When C on N's site next to O on N's site in wurtzite AlN in P63mc (charge -1, spin 1/2, about Cs symmetry, nucleus: Al with 4 N at 1.89 to 1.93 Å, 2.94 Å from the atom with the most spin) is calculated with r²SCAN on HSE06 geometries (remark: this charge is never the stable one; the isotropic part lacks core polarization), the a<sub>iso</sub>(²⁷Al) is -10.5 MHz and the ²⁷Al dipolar hyperfine coupling b (A<sub>∥</sub> = a<sub>iso</sub> + 2b) is 3.07 MHz.

When an O-site vacancy adjacent to a Ca-on-Al substitution in α-Al<sub>2</sub>O<sub>3</sub> in R-3c, No. 167 (charge 0, spin 1/2, about C1 symmetry, nucleus: Al with 5 O at 1.83 to 1.96 Å, with the most spin) is calculated with PBEsol on HSE06 geometries (remark: the isotropic part lacks core polarization), the a<sub>iso</sub>(²⁷Al) is 249 MHz and the ²⁷Al dipolar hyperfine coupling b (A<sub>∥</sub> = a<sub>iso</sub> + 2b) is 18.3 MHz.